FeCo2Si (iron cobalt silicide) (Fm-3m), (110) surface, 3.9 Å thin film by DFT (PBE) -> magnetic moment 1.25 μB/atom
V2Cl3Br3, sheet by r2SCAN meta-GGA -> magnetic moment 0.50 μB/atom
hexagonal gadolinium oxide (P-3m1) by r2SCAN meta-GGA -> magnetic moment 2.80 μB/atom
iron monoboride (FeB) (I4_1/amd), (110) surface, 6.2 Å thin film by r2SCAN meta-GGA -> magnetic moment 0.93 μB/atom
L12 Ni3Fe(111) surface (Pm-3m), 6.0 Å thin film by DFT (PBE) -> magnetic moment 1.24 μB/atom
V2CoNiSiGe (I2_12_12_1) by r2SCAN meta-GGA -> magnetic moment 0.17 μB/atom
Fe-Co compound Fe2Co5 (C2/m), (100) surface, 12.2 Å thin film by DFT (PBEsol) -> magnetic moment 1.95 μB/atom
SrFe2As2 (I4/mmm), (100) surface, 7.9 Å film by DFT (PBE) -> magnetic moment 0.71 μB/atom